We ran transition-state theory on r²SCAN+rVV10 on tricarbonyl(trimethylenemethane)ruthenium adsorbed on a full inhibitor layer of butylamine (bound by BuNH2 → C4H10N* + ½ H2; 2.5 per nm²) on Ru(0001) (clean surface) (slab cell with a surface area of 1.57 nm²) (remark: not checked against measurements; it binds more strongly between the inhibitors; with estimated vibrations) and found that its Arrhenius activation energy of molecular desorption (250 °C) is 0.52 eV, its log10 of the prefactor of molecular desorption in s⁻¹ (250 °C) is 17.6, its log10 of the rate constant of molecular desorption in s⁻¹ (150 °C) is 11.4 and its log10 of the rate constant of molecular desorption in s⁻¹ (250 °C) is 12.6.

When (benzene)(1,3-cyclohexadiene)ruthenium adsorbed on a full inhibitor layer of (dimethylamino)trimethylsilane (bound by SiMe3(NMe2) + H* → SiC3H9* + C2H7N; 0.7 per nm²) on SiOCH, modeled as methylated amorphous SiO2 with 2.8 Si-CH3 and 1.4 OH per nm² (slab cell with a surface area of 1.45 nm²) is calculated with transition-state theory on optB88-vdW//r²SCAN+rVV10 (remark: not checked against measurements; one patch of a glass that a learned potential made; the slab may have a lower form; with estimated vibrations), the Arrhenius activation energy of molecular desorption (250 °C) is 0.72 eV, the log10 of the rate constant of molecular desorption in s⁻¹ (150 °C) is 9.3, the log10 of the rate constant of molecular desorption in s⁻¹ (250 °C) is 11.0 and the log10 of the rate constant of molecular desorption in s⁻¹ (350 °C) is 12.1.

We ran transition-state theory on rev-vdW-DF2//r²SCAN+rVV10 on MoCl5 adsorbed on a full inhibitor layer of bis(dimethylamino)dimethylsilane (bound by SiMe2(NMe2)2 + H* → SiC4H12N* + C2H7N; 2.0 per nm²) on amorphous TiO2 with 4.1 OH per 100 Å² of surface (slab cell with a surface area of 1.46 nm²) (remark: not checked against measurements; one patch of a glass that a learned potential made; the adsorbed precursor is ionized, so this holds only at about one per cell; with estimated vibrations) and found that its Arrhenius activation energy of molecular desorption (400 °C) is 0.60 eV, its log10 of the rate constant of molecular desorption in s⁻¹ (250 °C) is 10.8, its log10 of the rate constant of molecular desorption in s⁻¹ (400 °C) is 12.1 and its log10 of the rate constant of molecular desorption in s⁻¹ (550 °C) is 12.9.

When butanal adsorbed on TiN(111) terminated by a full O overlayer where the next N plane would sit, with one H per three O (slab cell with a surface area of 0.93 nm²) is calculated with transition-state theory on optB88-vdW//r²SCAN+rVV10 (remark: not checked against measurements), the Arrhenius activation energy of molecular desorption (250 °C) is 0.74 eV, the log10 of the rate constant of molecular desorption in s⁻¹ (150 °C) is 8.5, the log10 of the rate constant of molecular desorption in s⁻¹ (250 °C) is 10.2, the log10 of the rate constant of molecular desorption in s⁻¹ (350 °C) is 11.3 and the log10 of the rate constant of molecular desorption in s⁻¹ (450 °C) is 12.1.

When HfCl4 adsorbed on a full inhibitor layer of trimethoxy(propyl)silane (bound by Si(nPr)(OMe)3 + H* → SiC5H13O2* + CH4O; 2.5 per nm²), less one molecule per cell, on amorphous HfO2 with 6.7 OH per 100 Å² of surface (slab cell with a surface area of 1.19 nm²) is calculated with transition-state theory on rev-vdW-DF2//r²SCAN+rVV10 (remark: not checked against measurements; one patch of a glass that a learned potential made; with estimated vibrations), the Arrhenius activation energy of molecular desorption (250 °C) is 1.48 eV, the log10 of the rate constant of molecular desorption in s⁻¹ (150 °C) is 0.4, the log10 of the rate constant of molecular desorption in s⁻¹ (250 °C) is 3.8 and the log10 of the rate constant of molecular desorption in s⁻¹ (350 °C) is 6.1.

When HfCl4 adsorbed on a-Si3N4 with 4.3 F/nm² and 4.3 NH/nm² (slab cell with a surface area of 1.16 nm²) is calculated with transition-state theory on HSE06-D3(BJ)//r²SCAN+rVV10 (remark: not checked against measurements; one patch of a glass that a learned potential made; the slab has a lower form), the Arrhenius activation energy of molecular desorption (250 °C) is 1.05 eV, the log10 of the rate constant of molecular desorption in s⁻¹ (150 °C) is 4.3, the log10 of the rate constant of molecular desorption in s⁻¹ (250 °C) is 6.7, the log10 of the rate constant of molecular desorption in s⁻¹ (350 °C) is 8.3 and the log10 of the rate constant of molecular desorption in s⁻¹ (450 °C) is 9.4.

We ran transition-state theory on rev-vdW-DF2//r²SCAN+rVV10 on bis(diethylamino)silane adsorbed on W(110) (clean surface) (slab cell with a surface area of 1.13 nm²) (remark: this method missed its lab check on desorption; crowded by its periodic images) and found that its Arrhenius activation energy of molecular desorption (250 °C) is 3.48 eV, its log10 of the rate constant of molecular desorption in s⁻¹ (150 °C) is -20.7, its log10 of the rate constant of molecular desorption in s⁻¹ (250 °C) is -12.7, its log10 of the rate constant of molecular desorption in s⁻¹ (350 °C) is -7.4 and its log10 of the rate constant of molecular desorption in s⁻¹ (450 °C) is -3.5.

When methoxo(methyl)bis(methylcyclopentadienyl)hafnium adsorbed on a full inhibitor layer of ethanol (bound by EtOH → C2H5O* + ½ H2; 4.7 per nm²), less one molecule per cell, on Cu(111) (clean surface) (slab cell with a surface area of 1.48 nm²) is calculated with transition-state theory on r²SCAN+rVV10 (remark: not checked against measurements; the inhibitors move aside, over an unknown barrier; with estimated vibrations), the Arrhenius activation energy of molecular desorption (250 °C) is 0.84 eV, the log10 of the prefactor of molecular desorption in s⁻¹ (250 °C) is 18.8, the log10 of the rate constant of molecular desorption in s⁻¹ (150 °C) is 8.8, the log10 of the rate constant of molecular desorption in s⁻¹ (250 °C) is 10.7 and the log10 of the rate constant of molecular desorption in s⁻¹ (350 °C) is 12.0.

We ran transition-state theory on HSE06-D3(BJ)//r²SCAN+rVV10 on MoO2Br2 adsorbed on a full inhibitor layer of acetic acid (bound by AcOH + OH* → C2H3O2* + H2O; 5.4 per nm²) on amorphous Al2O3 with 7.2 OH per 100 Å² of surface (slab cell with a surface area of 1.11 nm²) (remark: not checked against measurements; one patch of a glass that a learned potential made; the reference layer relaxed to a lower form; the slab has a lower form; with estimated vibrations) and found that its Arrhenius activation energy of molecular desorption (400 °C) is 1.00 eV, its log10 of the rate constant of molecular desorption in s⁻¹ (250 °C) is 7.9, its log10 of the rate constant of molecular desorption in s⁻¹ (400 °C) is 10.1 and its log10 of the rate constant of molecular desorption in s⁻¹ (550 °C) is 11.4.

When MoCl5 adsorbed on a full inhibitor layer of ethanethiol (bound by EtSH → C2H5S* + ½ H2; 5.9 per nm²), less one molecule per cell, on Mo(110) (clean surface) (slab cell with a surface area of 1.54 nm²) is calculated with transition-state theory on r²SCAN+rVV10 (remark: not checked against measurements; the inhibitors move aside, over an unknown barrier; with estimated vibrations), the Arrhenius activation energy of molecular desorption (400 °C) is 3.81 eV, the log10 of the prefactor of molecular desorption in s⁻¹ (400 °C) is 18.1, the log10 of the rate constant of molecular desorption in s⁻¹ (250 °C) is -18.7, the log10 of the rate constant of molecular desorption in s⁻¹ (400 °C) is -10.5 and the log10 of the rate constant of molecular desorption in s⁻¹ (550 °C) is -5.3.

We ran transition-state theory on r²SCAN+rVV10 on MoCl5 adsorbed on a full inhibitor layer of 3-hexyne (bound by hexyne + H* → C6H11*; 2.7 per nm²), less one molecule per cell, on amorphous MoO3 with 4.1 × 10¹⁴ OH/cm² (model of Mo native oxide) (slab cell with a surface area of 1.46 nm²) (remark: not checked against measurements; one patch of a glass that a learned potential made; with estimated vibrations) and found that its Arrhenius activation energy of molecular desorption (400 °C) is 0.84 eV, its log10 of the prefactor of molecular desorption in s⁻¹ (400 °C) is 18.9, its log10 of the rate constant of molecular desorption in s⁻¹ (250 °C) is 10.7 and its log10 of the rate constant of molecular desorption in s⁻¹ (400 °C) is 12.6.

We ran transition-state theory on optB88-vdW//r²SCAN+rVV10 on butylphosphonic acid adsorbed on disordered RuO2 layer on Ru(0001), with 3.8 OH per nm² (a model of ruthenium's native oxide) (1.57 nm² cell) (remark: not checked against measurements; a lower, reacted state exists; its electronic state is in doubt; one patch of a glass that a learned potential made) and found that its Arrhenius activation energy of molecular desorption (250 °C) is 2.02 eV, its log10 of the rate constant of molecular desorption in s⁻¹ (150 °C) is -3.3, its log10 of the rate constant of molecular desorption in s⁻¹ (250 °C) is 1.3, its log10 of the rate constant of molecular desorption in s⁻¹ (350 °C) is 4.4 and its log10 of the rate constant of molecular desorption in s⁻¹ (450 °C) is 6.6.

We ran transition-state theory on rev-vdW-DF2//r²SCAN+rVV10 on HfCl4 adsorbed on a full inhibitor layer of acetic acid (bound by AcOH → C2H3O2* + ½ H2; 6.8 per nm²), less one molecule per cell, on bare Co(0001) (1.47 nm² cell) (remark: not checked against measurements; the inhibitors move aside, over an unknown barrier; with estimated vibrations) and found that its Arrhenius activation energy of molecular desorption (250 °C) is 2.12 eV, its log10 of the rate constant of molecular desorption in s⁻¹ (150 °C) is -7.7, its log10 of the rate constant of molecular desorption in s⁻¹ (250 °C) is -2.9 and its log10 of the rate constant of molecular desorption in s⁻¹ (350 °C) is 0.4.

When bis(ethylcyclopentadienyl)ruthenium adsorbed on a full inhibitor layer of butylphosphonic acid (bound by BuPO3H2 + OH* → PC4H10O3* + H2O; 1.4 per nm²) on amorphous WO3 with 4.1 × 10¹⁴ OH/cm² (model of W native oxide) (slab cell with a surface area of 1.46 nm²) is calculated with transition-state theory on optB88-vdW//r²SCAN+rVV10 (remark: not checked against measurements; its electronic state is in doubt; one patch of a glass that a learned potential made; with estimated vibrations), the Arrhenius activation energy of molecular desorption (250 °C) is 1.23 eV, the log10 of the rate constant of molecular desorption in s⁻¹ (150 °C) is 3.6, the log10 of the rate constant of molecular desorption in s⁻¹ (250 °C) is 6.4 and the log10 of the rate constant of molecular desorption in s⁻¹ (350 °C) is 8.3.